Calculations on K2Pd3F12 (P-1) with r²SCAN yield a ΔEf of -1.9 eV per atom.

Calculations on intermetallic YPtZn2 (No. 62) with r²SCAN yield an atomic volume of 19 Å³ per atom.